Computed values

crystal, theory, remark, insulator density [g/cm³], insulator's optical permittivity
amorphous GaScO3 on GaN, DFT (r2SCAN), a learned potential made the glass, 4.234, 3.668
amorphous Y0.8Zr0.2O1.6 on top of GaN, DFT (r2SCAN), a learned potential made the glass, 5.006, 3.880
amorphous Y0.6Al0.4O1.5 on top of InGaAs2, DFT (r2SCAN), a learned potential made the glass; this method failed its lab check, 4.285, 3.353
amorphous Ta0.9Si0.1O2.45 on top of InGaAs2, DFT (r2SCAN), a learned potential made the glass; this method failed its lab check, 6.318, 3.670
amorphous Pr0.6Zr0.4O1.03N0.44 on top of 4H-SiC, DFT (r2SCAN), a learned potential made the glass, 5.930, 5.136
amorphous Hf0.6Ga0.4O1.8 on top of single-layer WS2, DFT (r2SCAN), a learned potential made the glass; this method failed its lab check, 7.427, 3.789
amorphous Mg0.6Si0.4O1.02N0.25 on top of 4H-SiC, DFT (r2SCAN), a learned potential made the glass, 2.769, 2.806
amorphous La0.6Lu0.4O1.5 on top of single-layer MoS2, DFT (r2SCAN), a learned potential made the glass; this method failed its lab check, 7.266, 4.047
amorphous Y2O3 on top of Si, DFT (r2SCAN), a learned potential made the glass; this method failed its lab check, 4.997, 3.810
amorphous Sc0.6Nd0.4O1.5 on 4H-SiC, DFT (r2SCAN), a learned potential made the glass, 4.938, 4.030
amorphous B0.7Y0.3O1.5 on top of GaN, DFT (r2SCAN), a learned potential made the glass, 3.009, 2.673
amorphous Hf2P2O9 on top of 4H-SiC, DFT (r2SCAN), a learned potential made the glass, 4.495, 2.609